[PET-OMat-S (machine-learned potential)] Ta2W2GeSi7 (space group Imm2) (remark: without LO-TO splitting): top optical phonon = 378 cm-1
[PBEsol] HfO6Pb2Zr (space group No. 225), on the lattice of Pb2HfTiO6: mean electron mass = 0.25 m_e